DFT results

formula, space group, system, method, remark, result
cubic Mo3Si, Pm-3n, "S(i), at 1 bar S2, assuming no compound formation", PBEsol on rescaled r2SCAN geometries, not checked against measurements, base-10 logarithm of the solid solubility of sulfur at 100 °C in atoms per matrix atom -66.9; base-10 logarithm of the solid solubility of sulfur at 400 °C in atoms per matrix atom -39.0; base-10 logarithm of the solid solubility of sulfur at 800 °C in atoms per matrix atom -26.0
hexagonal TaSi2, P6_222, "S(i), kick-out configuration with S on the Si site, in equilibrium with 1 bar S2, provided no compound precipitates", RPBE on rescaled r2SCAN geometries, not checked against measurements, base-10 logarithm of the solid solubility of sulfur at 100 °C in atoms per matrix atom -68.4; base-10 logarithm of the solid solubility of sulfur at 400 °C in atoms per matrix atom -40.0; base-10 logarithm of the solid solubility of sulfur at 800 °C in atoms per matrix atom -26.8
Ta, Im-3m, "S trapped at a vacancy, vacancies in equilibrium, under 1 bar each of H2S and H2, if no compound forms", r2SCAN+rVV10 on rescaled r2SCAN geometries, not checked against measurements, base-10 logarithm of the solid solubility of sulfur at 100 °C in atoms per matrix atom -2.6; base-10 logarithm of the solid solubility of sulfur at 400 °C in atoms per matrix atom -2.0